copper [Fm-3m], Ir_Cu-N_i pair, 4.07 Å pair in a 108-site cell, 1 host atom common to both first shells, N–Cu coordination number 6 | r²SCAN | d_min(N-Cu): 1.90 Å